Simulation summary

Within r2SCAN+rVV10, the band of the torsion of OH bonded to Hf (mixed with the skeletal bend at Hf bonded to Cl and four O; the lower in wavenumber of 2 such; one mode per cell) at the reacting site before the step O-HfCl(OH)2* + H2O → O-Hf(OH)3* + HCl (earlier: HfCl4 binds at O-H and loses Cl as HCl, then H2O replaces the grafted group's Cl with OH, releasing HCl (twice)) on α-cristobalite SiO$_2$(101) surface with 4.9 single silanol groups per nm² (1.6 nm² supercell) (remark: such values missed their lab check in r2SCAN+rVV10; less sure, as it couples to atoms that were held) is found to have a harmonic normal-mode frequency of 315 1/cm and a harmonic frequency with H replaced by D of 281 1/cm.